Simulation summary

- bare β-Si3N4(10-10), recoil ejection of N from the surface, outward normal impulse on an outermost nitrogen atom bound to the surface via 2 silicon neighbors, recoil energy 10.2 eV, one trajectory in a 1.32 nm² simulation cell at 0 K: r2SCAN molecular dynamics vertical rise Δz of N at 60.62 fs 3.52 Å